{"formula": "monoclinic Zr2PtGe", "sg": "P21/m", "xc": "r²SCAN", "ρ × λ (worst axis) [×10⁻¹⁶ Ω m²]": 22.8}
{"formula": "tetragonal Ba2Mg4Ge3Bi", "sg": "P-4m2", "xc": "r²SCAN", "DOS at EF [per eV per atom]": 0.15}
{"formula": "rhombohedral In2Ta2NbSe6", "sg": "R32", "xc": "r²SCAN", "Ta–Se nearest-neighbor distance [Å]": 2.59, "Nb–Se nearest-neighbor distance [Å]": 2.63, "In–Se nearest-neighbor distance [Å]": 2.98}
{"formula": "trigonal LiAg(BF4)2", "sg": "P-3m1", "xc": "r²SCAN", "electron band mass [m_0]": 0.87}
{"formula": "tetragonal Mn3Co4Sb", "sg": "I4/mmm", "xc": "r²SCAN", "shear elastic modulus [GPa]": 109, "Young's modulus of elasticity [GPa]": 276, "Poisson's ratio": 0.26, "D_calc [g/cm3]": 8.75, "bulk modulus [GPa]": 192, "universal anisotropy index (5G_V/GR + KV/KR − 6)": 0.58}
{"formula": "orthorhombic Rh5AgZn6", "sg": "Immm", "xc": "r²SCAN", "Vzz(Ag) [×10²¹ V/m²]": -2.10, "ηQ(Ag)": 0.49}
{"formula": "monoclinic Rb3K2TlF6", "sg": "C2/m", "xc": "r²SCAN", "shear elastic modulus [GPa]": 14.9, "Young's modulus of elasticity [GPa]": 39.0, "Poisson's ratio": 0.30, "D_calc [g/cm3]": 4.29, "bulk modulus [GPa]": 33.2, "universal anisotropy index (5G_V/GR + KV/KR − 6)": 1.2}
{"formula": "tetragonal CaLaY2Ru", "sg": "P4/mmm", "xc": "r²SCAN", "K0 [GPa]": 43}
{"formula": "cubic BiCoSe", "sg": "P213", "xc": "r²SCAN", "shear elastic modulus [GPa]": 70.7, "Young's modulus of elasticity [GPa]": 172, "Poisson's ratio": 0.22, "D_calc [g/cm3]": 9.99, "bulk modulus [GPa]": 101, "universal anisotropy index (5G_V/GR + KV/KR − 6)": 0.11}
{"formula": "tetragonal KNb4O6", "sg": "P4/mmm", "xc": "r²SCAN", "ε2^inter(0.5 eV)": 4.2, "ε2^inter(0.75 eV)": 5.2, "ε2^inter(1 eV)": 7.3, "ε2^inter(1.25 eV)": 8.0, "ε2^inter(1.5 eV)": 9.3, "ε2^inter(2 eV)": 13}
{"formula": "rhombohedral La4Ir2Te", "sg": "R-3m", "xc": "r²SCAN+rVV10", "ε2^inter(3 eV)": 16, "ε2^inter(5 eV)": 8.5}
{"formula": "cubic MgZrIrPd", "sg": "F-43m", "xc": "r²SCAN", "Mg–Ir nearest-neighbor distance [Å]": 2.79, "Mg–Pd nearest-neighbor distance [Å]": 2.79, "Zr–Ir nearest-neighbor distance [Å]": 2.79}